First-principles data

* ordered CoGe₀.₂₅Si₀.₇₅ in R3: PBE formation energy -0.47 eV per atom
* Cd7ZnS4Te4 in R3m, +2% uniaxial strain along [0001]: PBEsol mean transverse strain -0.636 %
* HfMoN₂F₂ in P-4m2: PBEsol volume 10.8 Å³ per atom
* TaWGe₂Si₂ in Amm2: r²SCAN+SOC (remark: doubtful: it includes the strain energy of another functional's geometry) formation energy -0.14 eV per atom